Simulation summary

DFT-r2SCAN predicts that Mn3FeGe3 (space group Pm) has a magnetic moment of 1.69 μB/atom.
DFT-r2SCAN predicts that hexagonal Hf3ZnC2 (space group P6_3/mmc) has a magnetic moment of 0.00 μB/atom.